Simulation summary

| formula | symmetry | case | method | mean atomic volume [Å³ per atom] |
|---|---|---|---|---|
| TiNb3CN3 | P4/mmm, no. 123 | (001) plane strained biaxially by -2% | PET-OMat-S (machine-learned potential) | 11 |
| cubic CaVO3 | Pm-3m, no. 221 | pressure: 12 GPa | CHGNet 0.3.0 (machine-learned potential) | 11 |